DFT results

Q: What does r2SCAN meta-GGA give for HfPdH (Cmcm)?
A: The formation energy per atom is -0.53 eV atom⁻¹.

Q: What does r2SCAN meta-GGA give for Pr2Co3OsGe4 (P-4m2)?
A: The formation energy per atom is -0.51 eV atom⁻¹.